First-principles data

Ni2PtCuSi4 (space group Pm, No. 6), spin polarisation off by r²SCAN => calculated band gap 0.00 eV